Computed values

Zr2SnHfO8 [I-42m] by PBE (remark: without LO-TO splitting) -> highest phonon wavenumber at q = 0 (without LO–TO splitting) 683 1/cm
Li16Ta2P8O [R-3] by MACE-MPA-0 (machine-learned potential) -> G_H 30.55 GPa, Young's modulus (Voigt–Reuss–Hill average) 75.55 GPa, elastic constant C11 87.65 GPa, elastic constant C12 24.93 GPa, elastic constant C13 29.17 GPa, elastic constant C33 88.52 GPa
orthorhombic-I HfO2 [Pbca], +0.8% biaxial strain in the (001) plane by CHGNet 0.3.0 (machine-learned potential) -> energy difference ΔE with respect to the unstrained lattice 1.698 meV per atom, mean in-plane normal stress in the tension-positive convention 2.852 GPa
trigonal PbZn5SeTe5 [No. 156] by PBE -> ρ 5.591 g/cm³, avg. NN distance r_NN 2.672 angstrom, cell parameter a 4.340 angstrom, lattice parameter c 22.78 angstrom, mean distance d_avg of the 4 nearest atoms from the Zn site 2.655 angstrom